alpha-Al2O3 [R-3c], Ga on Al's site, charge +1, spin 1/2, about C1 symmetry, nucleus: Al with 6 O at 1.82 to 2.00 Å, 1.85 Å from the atom with the most spin
functional: HSE06
remark: the isotropic part lacks core polarization
principal ²⁷Al hyperfine coupling of smallest magnitude: -25.1 MHz
intermediate-magnitude principal component of A(²⁷Al): -27.4 MHz
largest-magnitude principal component of A(²⁷Al): -27.6 MHz

AlN, Al_N defect, charge +3, spin 1/2, about C1 symmetry, nucleus: Al with 4 N at 1.87 to 1.91 Å, 4.68 Å from the atom with the most spin
functional: HSE06
remark: this charge is never the stable one; the isotropic part lacks core polarization
principal ²⁷Al hyperfine coupling of smallest magnitude: 22.1 MHz
intermediate-magnitude principal component of A(²⁷Al): 22.1 MHz
largest-magnitude principal component of A(²⁷Al): 28.2 MHz